First-principles data

Compound; Space group; Case; Method; Remark; Result
As₂Cs₂₄Sn₇Te₂₃; P1; (-111) facet; r²SCAN; -; surface energy per unit area 0.19 J/m2
Ba₂Hf₆N₉; P-31m; -; r²SCAN; -; bulk elastic modulus 157 GPa
Hf₃N₄Rb; R3m; -; GGA-PBEsol; -; "density ρ 10.30 g/cm^3; energy relative to the most stable decomposition products 107 meV per atom; density of states at the Fermi level 0.16 per eV per atom"
Ba₂CdHfO₈Sc₂Sr₂Te₂; I-4m2; N_O defect; the study of a defect (r²SCAN, against HSE06's band edges, with one trapped carrier's self-interaction removed); -; formation energy of the defect with the Fermi level at mid-gap, under growth conditions that favour it 1.98 eV
CsO₃Pa; Fd-3m; -; r²SCAN; -; "elongation of the Wulff polyhedron 1; particle flatness (Wulff model) 1; area fraction of the dominant facet family in the Wulff shape 87 %; area-weighted mean surface energy from the Wulff construction 0.78 J/m2; energy of formation of a 5 nm nanocrystal -3.177 eV/atom; Wadell sphericity of the Wulff polyhedron 0.93"
CaCl2-type platinum(IV) oxide; -; (100) facet; r²SCAN; -; surface energy per unit area 1.99 J/m2
Sc3ReC4; Immm; -; r²SCAN; -; formation energy per atom -0.53 eV/atom
CaRh₃Si₂; Imma; -; r²SCAN; -; cell volume per atom 15.9 Å³/atom
RuW2Se4; P-1; -; r²SCAN+rVV10; -; "modulus of rigidity 35 GPa; Young's modulus E 88 GPa"
scandium(III) carbonate; R-3c; -; HSE06; -; formation energy per atom -2.27 eV/atom
Ga₈Pd₃Y₃; Immm; (112) facet; r²SCAN; -; surface energy per unit area 1.35 J/m2
Ag₂O₅Sr₂; P4₂/m; -; r²SCAN; -; cell volume per atom 15.0 Å³/atom
BiInSn₆Te₈; Pm; -; r²SCAN; -; magnetic moment 0.00 Bohr magnetons per atom
cadmium silicon diphosphide; Pna2₁; -; a search for surface states (r²SCAN); may differ on a face or cut of like energy; surface band gap (semilocal DFT) 1.63 eV
hafnium diarsenide; Pnnm; Hᵢ defect; r²SCAN; -; net spin moment change of the simulation cell after inserting one hydrogen atom 0.00 Bohr magnetons
Al₃Ga₅GeO₁₄; R3; -; r²SCAN; -; electronic contribution to the dielectric constant from r2SCAN 3.46
KLa3Te4; I4/mmm; (001) surface; r²SCAN+rVV10; -; surface energy per unit area 0.51 J/m2
Dy5AsS5; C2/m; -; r²SCAN; 4f levels left out; calculated electronic band gap 0.00 eV
As₆Ca₄Rh₇; Im-3m; (111) facet; r²SCAN; -; surface energy per unit area 1.11 J/m2
AlMg₂NaTe₄; I-42m; -; r²SCAN+rVV10; -; "density ρ 3.77 g/cm^3; energy relative to the most stable decomposition products 20 meV per atom; atomisation energy per atom 3.22 eV/atom"
As₂Ca₂Cd₂S; R-3m; -; HSE06; -; "calculated minimum direct band gap 1.77 eV; calculated E_gap with SO coupling 1.67 eV"
Hf₂N₅Sc₂Sr; C2/m; (001) facet; r²SCAN; -; surface energy per unit area 1.19 J/m2
Mg₂Pd₅Si; Pbam; -; r²SCAN; -; cell volume per atom 14.6 Å³/atom
Be₃Se₂Te; Cmc2₁; -; r²SCAN+rVV10; -; cell volume per atom 18.8 Å³/atom
Ca₃O₁₃Sr₂V₃; P-6; -; r²SCAN+rVV10; -; cell volume per atom 14.2 Å³/atom
Cu2CdSiSe4; I-42m; -; r²SCAN; -; formation energy per atom -0.47 eV/atom
AsS₂SbSe; P2₁; -; r²SCAN+D4; -; calculated electronic band gap 1.80 eV
Al₄CN₄Si; R3m; -; HSEsol; -; calculated electronic band gap 4.43 eV
Fe2MnSi; P42/mmc; (102) surface; r²SCAN; -; surface energy per unit area 1.70 J/m2
As₄NiSi₂Sn; I-42m; -; HSE06+D3; -; magnetic moment 0.00 Bohr magnetons per atom
Al₃O₈Rb₃Ti; Pnma; -; r²SCAN+rVV10; -; magnetic moment 0.00 Bohr magnetons per atom
CCl₂La₂; P-3m1; -; r²SCAN+rVV10; -; cell volume per atom 26.0 Å³/atom